Calculations on Cu3IrY2 [R-3m, no. 166] with hybrid DFT (HSE06) yield a formation energy per atom of -0.41 eV/atom.
Calculations on CuPd5Cd2 [I4/mmm] with SevenNet-l3i5 (machine-learned potential) yield a bulk modulus of 133 GPa.
With DFT-LDA, we obtain for Hg3AuSr4 [Pmm2, no. 25] (remark: doubtful: it includes the strain energy of another functional's geometry) a formation energy per atom of -0.61 eV/atom.
With GAM, we obtain for TiNb2Ca3O9 [P-3m1, no. 164] a N(E) within ~0.4 eV of EF of 0.246 states/eV per atom.
Calculations on InWN3 [Pmc21] with hybrid DFT (HSE06) yield a calculated bandgap of 1.73 eV.
Calculations on Rh2Au [P-3m1] with DFT (PBEsol) yield a formation energy per atom of 0.13 eV/atom.
Calculations on RuTiSrBaO6 [F-43m, no. 216] (+4.5% uniaxial strain along [111]) with r²SCAN+D3(BJ) yield a mean atomic volume of 12.6 Å3/atom.
Calculations on ZnSnSeTe [P2_1/m, no. 11] with DFT-LDA yield an electron band mass of 0.28 m_e.
Calculations on NiSnPd3Al [P-6m2] with DFT-LDA (remark: doubtful: it includes the strain energy of another functional's geometry) yield a formation energy per atom of -0.52 eV/atom.
With BEEF-vdW, we obtain for Ni5Co2Ru2 [C2/m, no. 12] a N(E) within ~0.2 eV of EF of 1.342 states/eV per atom, a spin polarization near the Fermi level of -11.27 % and a maximum spin magnetic moment on a single atom of 1.327 μ_B.
With DFT (PBEsol), we obtain for c-boron nitride (-1% biaxial strain in the (111) plane) a total energy per atom referenced to zero strain of 4.176 meV per atom and an average in-plane stress (tensile positive) of -11.12 GPa.
Calculations on cubic nickelous oxide (-0.8% biaxial strain in the (001) plane) with DFT (r2SCAN) (remark: not the ground state) yield a ρ of 6.820 g/cm3, a mean nearest-neighbour (NN) spacing of 2.078 angstrom, a d_min(Ni–first shell) of 2.078 angstrom, a maximum first-shell Ni–neighbour separation r_max of 2.106 angstrom and a relative change in the (001) interplanar spacing of 0.554 %. In the lab, unstrained NiO (Fm-3m) shows a density of 6.79 g/cm³ (298 K).
With DFT (PBEsol), we obtain for MnCrW2 [Fm-3m, no. 225] (on the lattice of V2CrMn) a total magnetic moment per atom of 0.00 Bohr magnetons per atom.
With DFT (r2SCAN), we obtain for BiLaO3 [P-3m1, no. 164] a ρ of 8.283 g/cm3, a mean nearest-neighbour (NN) spacing of 2.398 angstrom, a cell length a of 3.905 angstrom, a c of 12.02 angstrom and an average nearest-neighbor distance at the 4-coordinate La site of 2.379 angstrom.
Calculations on TiO2 [P63/mmc] with DFT (PBEsol) (remark: without LO-TO splitting) yield a highest optical phonon frequency at Γ of 1003 1/cm. When TiO2 (rutile, P42/mnm) is measured, the highest zone-centre phonon is 826 cm⁻¹ (B2g, highest Raman-active mode).
Calculations on VSn2In3Ca3O14 [P321, no. 150] with DFT (r2SCAN) yield a formation energy per atom of -2.22 eV/atom.